With r²SCAN, we obtain for Ti and V on each other's sites in Ti3VN4 [Pm-3m] (charge: 0) an energy to exchange two nearby atoms of 0.32 eV.
Calculations on the (B_Fe + Fe_B) defect complex in Fe₂B₇ [Pbam] (charge: 0) with r²SCAN yield an energy to exchange two nearby atoms of 2.89 eV.